{"formula": "Fe3CoSi4", "sg": "R3", "xc": "r2SCAN", "largest local moment [μ_B]": 1.14, "magnetization [T]": 0.43, "absolute DOS spin polarization at E_F [%]": 71, "lowest energy among non-FM spin configurations, referenced to FM [meV per magnetic atom]": 29}
{"formula": "W7Si14N28F", "sg": "P-6, No. 174", "xc": "r2SCAN", "D_calc [g/cm³]": 6.45, "E_hull (compound itself excluded from the hull) [meV atom⁻¹]": 40, "E_coh [eV per atom]": 6.24, "N(E_F) [per eV per atom]": 0.05}
{"formula": "CdPb2S2F2", "sg": "P4_2/nmc, No. 137", "case": "(104) surface plane", "xc": "r2SCAN", "specific surface energy [J/m^2]": 0.38}
{"formula": "Nb3Sb2Te5", "sg": "Pn-3m, No. 224", "xc": "r2SCAN+rVV10", "E_form [eV per atom]": -0.49}